Calculated properties

Formula & System & Method & Remark & ¹⁷O quadrupolar coupling constant C_Q [MHz] \\
\hline
amorphous In-Ga-Zn oxide (In:Ga:Zn = 10:1:1) & O atom (bonded to 4 In; 3.57 Å from the defect) at an O vacancy holding one H (charge +1; as H on metal; the missing O was bonded to 4 In; nearest metals In at 2.0 Å, In at 2.5 Å, In at 2.6 Å, In at 3.4 Å and In at 4.2 Å) & LAK on r2SCAN geometries & such values missed their lab check; a learned potential made the glass & -1.78 \\
amorphous In$_2$O$_3$ & O atom (bonded to 4 In; 3.48 Å from the defect) at interstitial H (charge -1; as a hydroxyl; nearest metals In at 2.5 Å, In at 2.7 Å, In at 2.9 Å, In at 2.9 Å and In at 3.1 Å) & LAK on r2SCAN geometries & such values missed their lab check; a learned potential made the glass; the structure isn't a minimum in HSE06; it may ionize in a larger cell; metals trap two of the electrons, and in HSE06 such forms are almost never as stable as charge +1 & 2.66 \\